Simulation summary

1. 4H-SiC, boron-on-carbon substitution adjacent to a chlorine-on-carbon substitution (BC–ClC), 4H, Q = 0, C–Si bonds of 1.88–1.90 Å (4 bonds) at one C site and 1.89 Å (4 bonds) at the other: r2SCAN meta-GGA (remark: such values missed their lab check) initial-state C 1s core-level shift ΔE$_B$ with respect to the perfect crystal for the atom at 3.5 Å from the defect centre 0.47 eV, initial-state C 1s core-level shift ΔE$_B$ with respect to the perfect crystal for the atom at 3.9 Å from the defect centre 0.46 eV, initial-state C 1s core-level binding energy shift relative to the pristine crystal, averaged over 2 atoms at 4.1 Å from the defect center (lower value of 2 inequivalent site types at that distance) -0.11 eV, initial-state C 1s core-level shift (CLS, binding-energy scale) from pristine bulk for one atom in the shell 4.1 Å from the defect center, higher in value of the shell's 2 site classes 0.47 eV, carbon 1s initial-state core-level shift (CLS) in binding energy with respect to the pristine crystal, for the one atom with the lower value among 2 inequivalent types 4.5 Å from the center of the defect 0.03 eV, initial-state C 1s core-level shift (CLS, binding-energy scale) from pristine bulk for one atom in the shell 4.5 Å from the defect center, higher in value of the shell's 2 site classes 0.42 eV